{"compound": "rhombohedral Tl₂Ga₂Se₃Te", "space_group": "R3m", "system": "under biaxial strain of +2.4% in the (0001) plane", "method": "PET-OMat-S+D3(BJ) (machine-learned potential)", "frequency of the lowest Γ-point optical mode (negative values denote imaginary frequencies) [cm⁻¹]": 19.78}
{"compound": "tetragonal LuZr₃", "space_group": "P4/mmm", "method": "AM05", "enthalpy of formation [eV/atom]": 0.1}
{"compound": "monoclinic Cd₂Hg₃STe₄", "space_group": "Cm", "system": "under uniaxial strain of -2.4% in the [010] direction, other dimensions fixed", "method": "r²SCAN", "mean distance to the closest neighbouring atom [Å]": 2.701, "shortest center-to-vertex distance in the Cd coordination polyhedron [Å]": 2.532, "maximum distance from Cd to its first-shell neighbors [Å]": 2.842}
{"compound": "cubic NbCo₂Cu", "space_group": "Fm3̄m", "system": "(001)-plane biaxial strain: +1.5%, cell clamped out of plane", "method": "r²SCAN", "frequency of the lowest Γ-point optical mode (negative values denote imaginary frequencies) [cm⁻¹]": 198.7}
{"compound": "Hf₂InC MAX phase", "space_group": "P6₃/mmc", "method": "HISS", "electronic density of states near the Fermi level (within about 0.2 eV) [states/eV per atom]": 0.189}
{"compound": "monoclinic IrAl", "space_group": "Pm", "method": "HSE06", "electronic density of states near the Fermi level (within about 0.2 eV) [states/eV per atom]": 0.302}
{"compound": "CaMgPO4F", "space_group": "C2/c", "system": "+3.38% shear strain between [100] and [010]", "method": "r²SCAN", "remark": "without LO-TO splitting", "highest-frequency Γ mode without LO–TO splitting [cm⁻¹]": 1066}
{"compound": "cubic SrZn₃O₄", "space_group": "Pm3̄m", "method": "AM05", "volume [Å³ per atom]": 12}
{"compound": "TiSTe", "space_group": "P-3m1", "method": "rVV10", "remark": "without LO-TO splitting", "highest-frequency Γ mode without LO–TO splitting [cm⁻¹]": 332}
{"compound": "LaBiO2Se", "space_group": "P21/m", "system": "-1.5% uniaxial strain along [001]", "method": "DD-r2SCANH", "theoretical energy band gap [eV]": 3.5}
{"compound": "scheelite-type ScVO4", "space_group": "I41/a", "system": "-1.5% biaxial strain in the (001) plane", "method": "r2SCAN+D3(BJ)", "frequency of the lowest Γ-point optical mode (negative values denote imaginary frequencies) [cm⁻¹]": 178.7, "mean high-frequency relative permittivity": 5.541, "direction-averaged n(0)": 2.354, "signed birefringence (nε − nω)": -0.160}
{"compound": "YTi2Al6", "space_group": "P6/mmm", "method": "r2SCAN+SOC", "electronic density of states near the Fermi level (within about 0.2 eV) [states/eV per atom]": 0.476}